crystal, system, method, remark, result
"OH on H-terminated 4H-SiC(0001), all top-layer Si dangling bonds capped by H", "coverage 1.02 per nm², intact", rev-vdW-DF2//r2SCAN+rVV10, "not checked against measurements; a self-trapped state could be lower; the gap nearly closes, so it's sensitive to the cell and method; at best metastable, as a reacted form is lower in r2SCAN+rVV10", "E_slab+ads − E_slab − E_ads,free -0.66 eV"
"tricarbonyl(1,3-cyclohexadiene)ruthenium adsorbed on Co(0001), with a full layer of H in fcc hollows", "coverage 1.19 per nm², intact", r2SCAN+rVV10, not checked against measurements, "E_slab+ads − E_slab − E_ads,free -0.65 eV"
"amorphous SiO₂ with 2.1 OSiMe3 and 2.1 OH per nm², with adsorbed HfCl₄", "coverage 0.69 per nm², intact", r2SCAN+rVV10, "not checked against measurements; distant slab atoms move, so it may depend on the cell's size; one small patch, and a learned potential made the glass; the surface is metastable, as it has a lower form", "E_slab+ads − E_slab − E_ads,free -1.42 eV"
Ga(iPr)3 adsorbed on bare Cu(111), "coverage 0.67 per nm², intact", r2SCAN+rVV10, "this method missed its lab check; at best metastable, as a reacted form is lower in r2SCAN+rVV10", "E_slab+ads − E_slab − E_ads,free -1.35 eV"
AlEt3 adsorbed on β-Si3N4(0001) with 6.0 NH2 and 6.0 NH per nm², "coverage 0.67 per nm², intact", ωB97M-V//r2SCAN+rVV10, "not checked against measurements; counts from the monomer, though the vapour can be largely dimers", "E_slab+ads − E_slab − E_ads,free -1.63 eV"
CH₄/fluorinated w-ZnO(101̄0) (11.9 F nm⁻²), "coverage 0.75 per nm², intact", rev-vdW-DF2//r2SCAN+rVV10, "not checked against measurements; the surface is metastable, as it has a lower form", "E_slab+ads − E_slab − E_ads,free -0.14 eV"
"GaEt3 adsorbed on bare Ge(100), with buckled dimers (p(2×2))", "coverage 0.78 per nm², intact", rev-vdW-DF2//r2SCAN+rVV10, "the same calculation in r2SCAN+rVV10 missed its lab check; at best metastable, as a reacted form is lower in r2SCAN+rVV10", "E_slab+ads − E_slab − E_ads,free -1.04 eV"
CH₃ on the Co/Si-terminated (100) surface of CoSi, -, optB88-vdW//rev-vdW-DF2, the same calculation in rev-vdW-DF2 missed its lab check, chemisorption or physisorption energy (negative if bound) -2.23 eV; formation energy relative to CH₄(g) and H₂(g) 0.18 eV